Simulation summary

- gas-phase electron–S3 collision process yielding the S2⁺ fragment ion, a neutral S atom and 2 free electrons, parent molecule: trisulfur: B2GP-PLYP-D3(BJ)//ωB97X-D3(BJ) (remark: not checked against measurements) thermodynamic threshold energy at 0 K 11.87 eV
- a-InGaZnO4 with an OH site density of 6.9 sites/nm², reaction O-H* + MoO2Cl2 → O-MoOCl2(OH)*, supercell area 1.16 nm², p_gas = 10 Pa: transition-state theory on r2SCAN+rVV10 (remark: this method missed its lab check on sticking probabilities; a lower path may exist; one patch of a glass that a learned potential made; the adsorbed molecule has a nearly broken bond; the slab has a lower form; with estimated vibrations) log10 of the frequency factor for reaction of the adsorbed molecule in s⁻¹ at 250 °C 12.9, log k (base 10, k in s⁻¹) for the surface reaction from the adsorbed state at 250 °C 5.6
- gaseous GeF4(NMe3)⁻, doublet, anion of: tetrafluoro(trimethylamine)germanium: ωB97X-D3(BJ) ZPE 3.544 eV
- amorphous In-Zn-O with In:Zn = 5:1, In atom (bonded to 4 O at 2.02 to 2.11 Å), melt-quench model no. 1, without defects: r2SCAN with semicore states (remark: such values missed their lab check, which had only other elements; a learned potential made the glass; the sign means little, as η is near 1) ¹¹⁵In quadrupolar coupling constant C_Q -164 MHz
- substrate-free HfO2 film 8 cation layers thick, cut parallel to the (011) plane of the monoclinic P21/c crystal, 37 Å² surface cell, 4 H2O added to each of the top and bottom faces: r2SCAN+rVV10 (remark: the same calculation in HSE06 missed its lab check; some molecules are loosely bound and turn easily; sensitive to the arrangement of H; the k-mesh can miss a band edge) ionisation energy from the bulk band edge (mean of both faces) 5.23 eV
- nonpolar orthorhombic Pbcn HfO2 co-doped with 3.12% V on the cation sublattice and 1.56% N on the anion sublattice, fully relaxed, single Hf31VO63N SQS: r2SCAN+rVV10 ECN of N 1.0, average bond distance of N to its bonded neighbors 1.663 angstrom
- gas-phase reaction SiH3CH2CHCH2 → CH2CCH2 + SiH4: ωB97M(2)//PBE0-D3(BJ) (remark: not checked against measurements) ΔH_298K of reaction 158.7 kJ mol⁻¹
- scandium-doped wurtzite GaN (50% of cation sites), fully relaxed, single Ga24Sc24N48 SQS: PBEsol (remark: not checked against measurements) static dielectric constant perpendicular to c at fixed strain 11.73, static dielectric tensor component ε_33 at fixed strain 16.47